Simulation summary

crystal & space group & system & method & remark & result \\
\hline
WNbMo2 & Fm-3m & - & PBE & doubtful & N(EF) 0.464 states/eV per atom; avg. Fermi velocity vF 7.234 10⁵ m/s \\
ZrTi2 & I4/mmm & - & PBE & - & N(EF) 1.756 states/eV per atom; avg. Fermi velocity vF 2.594 10⁵ m/s \\
TiNbGeSi3 & C2 & +1% uniaxial strain along [100] & PBE & - & N(EF) 0.250 states/eV per atom \\
Ga2TeS & No. 166 & - & PBEsol & - & N(EF) 0.420 states/eV per atom; avg. Fermi velocity vF 9.748 10⁵ m/s \\
PtNi4Zn5 & No. 12 & +3% [100] uniaxial strain, lateral dimensions fixed & PBE & doubtful & N(EF) 0.282 states/eV per atom \\
ZrTaNbVC4 & No. 160 & ε_biax = +1% in the (0001) plane & r²SCAN+D3(BJ)-ATM+SOC & - & N(EF) 0.424 states/eV per atom \\
PtNi3Ge4 & No. 6 & (001) in-plane biaxial strain of +4.5%, no out-of-plane cell relaxation & vdW-DF-cx & - & N(EF) 0.369 states/eV per atom \\
NiWNb2Mo4 & No. 123 & - & PBE & - & N(EF) 1.236 states/eV per atom \\
VRe2Sn & No. 40 & - & r²SCAN & - & N(EF) 0.773 states/eV per atom \\
NiTi2S2Se2 & No. 12 & - & PW91 & - & N(EF) 0.328 states/eV per atom \\
SiC & No. 187 & - & r²SCAN & - & N(EF) 0.256 states/eV per atom; avg. Fermi velocity vF 11.44 10⁵ m/s; total energy with respect to the R3m structure 1470 meV per atom \\
Ti3Co3Ge2Si & No. 189 & - & MS2 & - & N(EF) 0.567 states/eV per atom; spin polarization near EF 20.32 %; largest atomic spin magnetic moment 0.336 Bohr magnetons \\
TaNbN2 & No. 187 & pressure: 3 GPa & MS2 & - & N(EF) 0.173 states/eV per atom; avg. Fermi velocity vF 4.635 10⁵ m/s \\
ZrNbN2 & No. 141 & (001) in-plane biaxial strain of +3%, no out-of-plane cell relaxation & optB88-vdW & - & N(EF) 0.483 states/eV per atom \\
VC & No. 194 & relaxed from the NiAs structure type & LDA & - & N(EF) 0.769 states/eV per atom; avg. Fermi velocity vF 2.780 10⁵ m/s; energy difference ΔE vs. the rock salt (B1) structure 270.7 meV per atom \\
Y2MnCoPb2 & No. 115 & - & PBEsol & - & N(EF) 0.753 states/eV per atom; spin polarization near EF 30.57 %; largest atomic spin magnetic moment 3.337 Bohr magnetons \\